First-principles data

formula; system; method; remark; initial-state oxygen 1s core-electron binding energy minus its mean value in the film without defects [eV]; initial-state O 1s core-level binding energy shift relative to the same atom in the defect-free structure [eV]
amorphous InGaZnO4 of low density (5.24 g/cm³); "O atom (bonded to 1 In, 2 Ga and 1 Zn; 3.80 Å from the defect) at an O vacancy holding one H (charge -1; as H on metal; the missing O was bonded to 1 Ga and 2 Zn; nearest metals Zn at 1.3 Å, Zn at 1.6 Å, Ga at 1.7 Å, In at 3.1 Å and Zn at 3.5 Å)"; r²SCAN; "not checked against measurements; a learned potential made the glass; metals trap two of the electrons, and in HSE06 such forms are almost never as stable as charge +1; without the cell's charged background, about 0.2 eV higher per unit of positive charge; with the core hole its sign may differ"; -0.40; 0.10